Calculated properties

PBE run on TiPtGe (space group I-4m2), neutral Ge interstitial, under +0.8% of biaxial strain in the (001) plane (on the ordered crystal's own axes), 24-atom cell (remark: doubtful) finished: net spin magnetisation per cell = 0.353 μB, largest atomic spin magnetic moment = 0.234 μB
r²SCAN run on monoclinic ordered Hf₀.₅Ti₀.₅O₂ (space group C2/m, no. 12), Bi atom occupying a Ti lattice site (Bi_Ti), with 16.7% bismuth finished: cell parameter a = 12.82 Å, b lattice parameter = 3.881 Å, c = 6.856 Å, avg. dopant–NN distance (6 neighbors) = 2.216 Å, volume change per atom = 3.377 %
r²SCAN run on trigonal HfNbCrN₃ (space group P3m1, no. 156), neutral Cr vacancy defect (Vac_Cr), 24 atoms per supercell finished: near-Fermi-level density of states (DOS, window half-width ≈ 0.4 eV) = 0.200 states/eV per atom
HSE06 run on rhombohedral ordered Hg₀.₅Zn₀.₅Se₀.₅Te₀.₅ (112̄0) surface (space group R3m, no. 160), 8.6 Å slab finished: calculated E_g (direct) = 1.729 eV
PBEsol run on C, substitutional B impurity (B_C) in a sheet, 1-in-32 replacement (remark: doubtful: the result may have an error that comes from the set-up or the analysis) finished: largest atomic spin magnetic moment = 0.017 μB
RPBE run on L1₂-ordered AgPt₃ (111) surface, 4.5 Å slab (remark: doubtful: it includes the strain energy of another functional's geometry) finished: surface energy σ = 0.92 J/m²
PBEsol run on monoclinic ordered Hf₀.₅Zr₀.₂₅Ti₀.₂₅O₂ (space group P2/m, no. 10) finished: heat of formation = -3.37 eV atom⁻¹
LDA run on hexagonal ZrMoN₂ (112̄0) surface (space group P6̄m2, no. 187), 6.0 Å slab (remark: doubtful: it includes the strain energy of another functional's geometry) finished: surface energy σ = 2.23 J/m²
PBE run on trigonal Ga₄Al₂PAs₅ (space group P3m1, no. 156), Ti atom occupying a Ga lattice site (Ti_Ga) (site 4 of 4), 1-in-12 replacement finished: net spin magnetisation per cell = 1 μB, largest atomic spin magnetic moment = 0.956 μB
PBE run on monoclinic GeSiC (space group C2/m, no. 12) finished: cell parameter a = 11.42 Å, b lattice parameter = 3.436 Å, c = 4.972 Å, β angle of the conventional unit cell = 115.6 °
RPBE run on YSc2N3 (space group I4/mmm) finished: calculated electronic band gap = 0.00 eV
PBEsol run on GeSi3 (space group P3m1), Mg substituting for Si (site 5 of 9), 1 in 27 (remark: doubtful: it includes the strain energy of another functional's geometry) finished: substitution energy = 1.99 eV